Formula  Space group  System  Theory  Remark  Defect formation energy [eV]
ZnInGaSe<sub>3</sub>Te  P1  neutral Te<sub>Se</sub> (site 3 of 3), 35-atom cell, from the pure elements  r2SCAN meta-GGA  -  0.56
Al6P2AsSb3  P3m1  neutral P-on-As antisite, 48-atom cell, from the pure elements  HSE06 hybrid DFT  doubtful: it includes the strain energy of another functional's geometry  -0.02
TiCu<sub>9</sub>In<sub>2</sub>  C2/m  neutral V<sub>In</sub>, 36-atom cell, from the pure elements  r2SCAN meta-GGA  -  1.30
Ca<sub>3</sub>UO<sub>6</sub>  R-3  neutral V<sub>U</sub> (site 1 of 2), 40-atom cell, from the pure elements  TM  doubtful: it includes the strain energy of another functional's geometry  19.84
ordered In<sub>0.75</sub>Ga<sub>0.25</sub>Sb  C2  neutral V<sub>Sb</sub> (site 2 of 2), 24-atom cell, from the pure elements  HSE06 hybrid DFT  doubtful: it includes the strain energy of another functional's geometry  0.69
ZrRuI<sub>6</sub>  P31m  neutral Ru<sub>i</sub>, 24-atom cell, from the pure elements  rVV10  -  2.34
SrAuSi  P6<sub>3</sub>/mmc  neutral V<sub>Si</sub>, 24-atom cell, from the pure elements  PET-OMat-S (machine-learned potential)  -  0.93
BeCdSe<sub>2</sub>  P-4m2  neutral Be<sub>i</sub>, 32-atom cell, from the pure elements  DFT (PBEsol)  -  2.39
NaTlS3  Cm  neutral Tl vacancy, 30-atom cell, from the pure elements  SevenNet-l3i5 (machine-learned potential)  doubtful: it relaxed to a cell whose proportions differ from the given one's by over 8%  0.78
Mo<sub>7</sub>Ni  Im-3m  neutral V<sub>Ni</sub>, 32-atom cell, Mo-rich  r2SCAN+SOC  -  3.14
ordered GaP<sub>0.25</sub>As<sub>0.25</sub>Sb<sub>0.5</sub>  Amm2  neutral P<sub>i</sub>, 32-atom cell, from the pure elements  DFT (PBEsol)  -  1.85
CsSrF<sub>3</sub>  P4/mbm  neutral Cs<sub>Sr</sub>, 40-atom cell, from the pure elements  HSE06 hybrid DFT  doubtful: it includes the strain energy of another functional's geometry  8.44
ordered Mg<sub>0.25</sub>Cd<sub>0.375</sub>Zn<sub>0.375</sub>S  Pm  neutral Zn<sub>Cd</sub> (site 1 of 3), 32-atom cell, from the pure elements  HSE06 hybrid DFT  doubtful: it includes the strain energy of another functional's geometry  -0.38
ordered Mg<sub>0.5</sub>Cd<sub>0.5</sub>S<sub>0.75</sub>Se<sub>0.25</sub>  R3m  neutral V<sub>Se</sub>, 32-atom cell, from the pure elements  DFT (PBEsol)  -  2.58
Pd<sub>3</sub>CuO<sub>6</sub>  R3  neutral Cu<sub>Pd</sub> (site 1 of 3), 40-atom cell, from the pure elements  HSE06 hybrid DFT  doubtful: it includes the strain energy of another functional's geometry  -0.20
K4PtP2  R-3m  neutral Pt-on-P antisite, 28-atom cell, from the pure elements  BEEF-vdW  doubtful: it includes the strain energy of another functional's geometry  1.33